Calculated properties

Q: What does r2SCAN on r2SCAN+rVV10 geometries give for reacted GeH4 (split into GeH3 (on O) and H (on Ga)) on pristine (010) facet of β-phase Ga₂O₃ (adsorbate coverage of 0.73 per nm²) (remark: the surface is metastable, as it has a lower form; other products may be lower)?
A: The adsorbate-induced vacuum level shift relative to the adsorbate-free surface is -0.36 eV.

Q: What does r2SCAN on r2SCAN+rVV10 geometries give for intact adsorbed TaI5 on α-cristobalite SiO₂(101) surface with 4.9 single silanol groups per nm² (adsorbate coverage of 0.61 per nm²)?
A: The adsorbate-induced vacuum level shift relative to the adsorbate-free surface is -0.06 eV.

Q: What does r2SCAN on r2SCAN+rVV10 geometries give for reacted dicobalt hexacarbonyl tert-butylacetylene (split into C12H9Co2O6 (on N and Si) and H (on N)) on bare β-Si3N4(0001) (coverage 0.67 per nm²) (remark: the surface is metastable, as it has a lower form; other products may be lower)?
A: The adsorbate-induced vacuum level shift relative to the adsorbate-free surface is -0.07 eV.

Task: estimate the r2SCAN on r2SCAN+rVV10 geometries result for reacted SiH3Cl (split into SiH3 (on O) and Cl (on Hf)) on a-HfO₂ functionalized with OH at 6.7 groups/nm² (adsorbate coverage of 0.84 per nm²) (remark: one small patch, and a learned potential made the glass; other products may be lower).
Answer: adsorbate-induced vacuum level shift relative to the adsorbate-free surface 0.56 eV